| formula | case | method | remark | result |
|---|---|---|---|---|
| amorphous Al2O3 with 7.2 OH per nm² | reaction [C2H5S2]* + MoCl5 → Cl* + [C2H5S2]MoCl4 at a full inhibitor layer of 1,2-ethanedithiol (bound by ethanedithiol + OH* → C2H5S2* + H2O; 2.7 per nm²), 1.11 nm² cell, gas at 10 Pa | transition-state theory on HSE06-D3(BJ)//r2SCAN+rVV10 | not checked against measurements; one patch of a glass that a learned potential made; the separated products may be too high; the slab has a lower form; with estimated vibrations | Arrhenius activation energy of desorption of the gaseous product (400 °C) 1.33 eV; log10 of the rate constant of desorption of the gaseous product in s⁻¹ (400 °C) 9.9 |
| Cu(111) (clean surface) | reaction [C6H6N]* + HfCp2Me2 → Me* + [C6H6N]Hf(C5H5)2Me (HfCp2Me2 = bis(cyclopentadienyl)dimethylhafnium) at a full inhibitor layer of aniline (bound by aniline → C6H6N* + ½ H2; 5.4 per nm²), A = 1.48 nm², P = 10 Pa | transition-state theory on rev-vdW-DF2//r2SCAN+rVV10 | not checked against measurements; a surface atom is drawn up, over an unknown barrier; with estimated vibrations | Arrhenius activation energy of desorption of the gaseous product (250 °C) 1.31 eV; log10 of the rate constant of desorption of the gaseous product in s⁻¹ (250 °C) 6.3 |